Simulation summary

scalar-relativistic r2SCAN run on isolated neutral Ge–Au atom pair, lowest electronic state found, positive if the Au end is positive finished: dipole moment at a separation of 0.8 Å = -1.88 D, dipole moment at a separation of 0.9 Å = -0.88 D, dipole moment at a separation of 1 Å = -1.70 D, dipole moment at a separation of 1.1 Å = -1.11 D, dipole moment at a separation of 1.2 Å = -1.12 D, dipole moment at a separation of 1.3 Å = -0.62 D